ScRu3C (Pm-3m): theory against experiment

### Lattice constant a
| source | value | notes |
|---|---|---|
| measured | 4.031 Å | filled Cu3Au type, slightly carbon-deficient ScRu3C1-x, in equilibrium with Ru and C |
| r2SCAN meta-GGA | 4.056 Å | calculated |
| GGA-PBE | 4.076 Å | calculated |